Computed values

surface reaction CH3N_ads → CH2N_ads + H_ads on single-crystal Co(0001) by harmonic transition-state theory on RPBE//rev-vdW-DF2 -> decadic logarithm of the forward rate coefficient in s⁻¹ at 200 °C 4.7, decadic logarithm of the forward rate coefficient in s⁻¹ at 300 °C 6.0, decadic logarithm of the forward rate coefficient in s⁻¹ at 400 °C 7.0, log10 of the reverse reaction rate per site in s⁻¹ at unit coverages and 300 °C 7.5
polar Pca2₁ phase of ZrO2 with 6.25 cat.% Y and compensating vacancies on 1.56% of O sites, (001) film at -3% biaxial strain, one quasi-random Zr30Y2O63 cell, uniform polarization reversal with the polar and spacer layers swapping roles by r2SCAN+rVV10 (remark: not checked against measurements) -> polarisation switching barrier 39.7 meV per formula unit, energy difference between the reversed and initial states at fixed dopant positions 24.8 meV per formula unit, ½ΔP on switching, c-axis component 56.2 μC/cm2
gaseous AlMe2(SiCl3)⁻, doublet, anion of: dimethyl(trichlorosilyl)aluminium by ωB97X-D3(BJ) -> net Hirshfeld charge on the Al atom 0.11 e, Hirshfeld group charge of each methyl ligand -0.30 e, Hirshfeld charge on the trichlorosilyl ligand -0.51 e, Hirshfeld Nα − Nβ for the Al atom 0.69, Hirshfeld Nα − Nβ for each methyl ligand 0.07, Hirshfeld spin population on the trichlorosilyl ligand 0.16
diamond cubic Si (#227), Y_Si, charge 0, spin 1/2, about C1 symmetry, nucleus: Si with 4 Si at 2.35 to 2.36 Å, 5.33 Å from the atom with the most spin by DD-PBE0 on HSE06 geometries (remark: sensitive to the k-mesh; the isotropic part lacks core polarization) -> isotropic part of the ²⁹Si hyperfine tensor -25.1 MHz, anisotropic ²⁹Si hyperfine constant b (A∥ = a + 2b) -2.89 MHz